Computed values

a mean-field microkinetic model on RPBE//rev-vdW-DF2 (worse than guessing on published processes) predicts that thermal ALD of Ru on Ru(0001) from Ru(tmm)(CO)3, then HI, then H2 (doses: 10 Pa for 2 s then 100 Pa for 10 s then 100 Pa for 10 s, with 5 s purges, tmm: trimethylenemethane) (remark: this model missed its lab check; the model has no sink for the precursor's carbon, so any that stays limits growth; self-limited growth, with solid C favoured) has a net Ru GPC at 200 °C of 0.19 atoms/nm², a net Ru GPC at 300 °C of 0.39 atoms/nm² and a net Ru GPC at 400 °C of 0.36 atoms/nm².

a mean-field microkinetic model on optB88-vdW//rev-vdW-DF2 (worse than guessing on published processes) gives thermal ALD of RuSi on Ru/Si-terminated CsCl-type RuSi(110) from RuF5, then SiH3Cl (doses: 10 Pa for 2 s then 100 Pa for 10 s, with 5 s purges) (remark: this model missed its lab check; some by-products' volatility is assumed; saturation is unsure, as dense layers rebuild the surface; self-limited growth) a net Ru GPC at 100 °C of 1.9 atoms/nm² and a net Si GPC at 100 °C of 2.5 atoms/nm².